DFT results

[LAK on r²SCAN geometries] amorphous InGaZnO4 of low density (5.53 g/cm³), O atom (bonded to 2 In and 3 Zn; 3.42 Å from the defect) at an O vacancy (charge 0; the missing O was bonded to 1 In, 1 Ga and 1 Zn; nearest metals Ga at 1.5 Å, Zn at 1.7 Å, In at 2.1 Å, Ga at 2.8 Å and Ga at 3.3 Å) (remark: such values missed their lab check; a learned potential made the glass): oxygen-17 quadrupolar coupling C_Q = -1.49 MHz